DFT results

1. orthorhombic YAgHfS<sub>4</sub> (yttrium silver hafnium sulfide) (No. 74): DFT (r2SCAN) elastic constant (C44) 31.9 GPa, elastic constant (C55) 34.8 GPa, elastic constant (C66) 17.1 GPa